Simulation summary

* CaNiIn4 (Cmcm): PBEsol + Boltzmann transport (remark: the same calculation in r2SCAN missed its lab check) ρph along the a axis at 673 K 21.8 μΩ-cm, electron-phonon resistivity at 673 K along [010] 45.8 μΩ-cm, phonon-limited electrical resistivity along c at 673 K 33.3 μΩ-cm, phonon-limited electrical resistivity at 673 K, averaged over directions 30.7 μΩ-cm